GeHfTa (Ima2, #46)
functional: r2SCAN
DOS within ~0.2 eV of EF: 0.461 states/eV per atom
ħω_p (directional average): 3.955 eV
directionally averaged resistivity–mean free path product: 15.77 10⁻¹⁶ Ω m²

AsZr₂ (I4/mmm, #139), ε_[001] = +2%, uniaxial
functional: LAK
DOS within ~0.2 eV of EF: 0.540 states/eV per atom

BaBe₂P₂ (I4/mmm, #139)
functional: MACE-MPA-0 (machine-learned potential)
remark: without LO-TO splitting
ω_max(Γ): 565 cm-1

BaIn₂Te₄ (Cccm, #66)
functional: r2SCANh+SOC
calculated Eg^dir: 1.865 eV

MnNi₅ (Cmmm, #65)
functional: PBEsol
remark: without LO-TO splitting
ω_max(Γ): 292 cm-1

Zn4As2IBr (I-4), -1.6% biaxial strain in the (100) plane
functional: r2SCAN
lattice constant c: 11.71 Å
density: 4.973 g cm⁻³
mean nearest-neighbor separation: 2.466 Å
minimum distance from I to its nearest neighbors: 2.825 Å
maximum distance from I to its first-shell neighbors: 2.833 Å
strain component in the direction normal to (100): 1.921 %

Au₃Ga₃S₃SeTe₂ (P31m, #157)
functional: r2SCAN
remark: doubtful: it includes the strain energy of another functional's geometry
enthalpy of formation: -0.30 eV per atom

ordered BaSe₀.₈Te₀.₂ (I4/m, #87)
functional: HSE06
elastic constant C13: 13.25 GPa
elastic constant C33: 80.86 GPa
elastic constant C44: 15.43 GPa
Poisson's ratio (Hill): 0.253
polycrystalline P-wave velocity: 3.612 km s⁻¹
vt (polycrystal): 2.078 km s⁻¹